Calculated properties

## Y3Rh8Zn [R3m]
r²SCAN results
NN Rh–Rh separation: 2.59 angstrom
shortest Rh–Zn bond length: 2.86 angstrom
shortest Y–Rh bond length: 2.95 angstrom

## AlSr$_{3}$O [Pm-3m, #221]
r²SCAN+rVV10 results
shortest Sr–O bond length: 2.57 angstrom
shortest Sr–Al bond length: 3.64 angstrom

## InPb$_{2}$TlBr$_{6}$ [R3, #146]
r²SCAN+rVV10 results
shortest Pb–Br bond length: 2.96 angstrom
shortest In–Br bond length: 3.28 angstrom
shortest Tl–Br bond length: 3.31 angstrom

## SrLa14Mg [P4/mmm]
r²SCAN results
NN La–La separation: 3.56 angstrom
shortest La–Mg bond length: 3.65 angstrom
shortest Sr–La bond length: 3.76 angstrom

## americium arsenate [I4$_{1}$/a, #88]
r²SCAN results
shortest As–O bond length: 1.70 angstrom
shortest Am–O bond length: 2.45 angstrom

## AlTa$_{2}$TiC$_{2}$ [P6$_{3}$/mmc, #194]
r²SCAN results
shortest Ta–C bond length: 2.15 angstrom
shortest Ti–C bond length: 2.19 angstrom
shortest Ta–Al bond length: 2.85 angstrom

## CrNiPd3 [C2/c]
r²SCAN results
shortest Ni–Pd bond length: 2.64 angstrom
shortest Cr–Pd bond length: 2.66 angstrom

## Ga$_{2}$NiAc [Cmmm, #65]
r²SCAN results
NN Ni–Ni separation: 2.47 angstrom
shortest Ni–Ga bond length: 2.49 angstrom
shortest Ac–Ga bond length: 3.30 angstrom

## C$_{14}$H$_{13}$N$_{3}$ [P-1, #2]
r²SCAN+rVV10 results
shortest H–N bond length: 1.02 angstrom
shortest C–H bond length: 1.08 angstrom
shortest C–N bond length: 1.16 angstrom
NN C–C separation: 1.38 angstrom

## La$_{3}$TeS$_{2}$ [P-3m1, #164]
r²SCAN+rVV10 results
shortest La–S bond length: 2.92 angstrom
shortest La–Te bond length: 3.23 angstrom

## AlAuMn [P6$_{3}$/mmc, #194]
r²SCAN results
shortest Au–Al bond length: 2.54 angstrom
NN Mn–Mn separation: 2.84 angstrom

## Ba2IrPt3Sn4 [P-4m2]
r²SCAN results
shortest Ir–Sn bond length: 2.69 angstrom
shortest Pt–Sn bond length: 2.69 angstrom
shortest Ba–Ir bond length: 3.56 angstrom

## Ca8Pd2Cu [Cm]
r²SCAN results
shortest Ca–Pd bond length: 2.91 angstrom
shortest Ca–Cu bond length: 3.06 angstrom

## Rh$_{3}$ZrB [Pm-3m, #221]
r²SCAN results
shortest Rh–B bond length: 2.06 angstrom
shortest Zr–Rh bond length: 2.91 angstrom

## Ni$_{2}$SrB$_{2}$N [I4/mmm, #139]
r²SCAN results
shortest B–N bond length: 1.43 angstrom
shortest Ni–B bond length: 2.14 angstrom
shortest Sr–N bond length: 2.56 angstrom

## NiHf$_{6}$Sb$_{2}$ [P-62m, #189]
r²SCAN results
shortest Hf–Ni bond length: 2.58 angstrom
shortest Hf–Sb bond length: 2.96 angstrom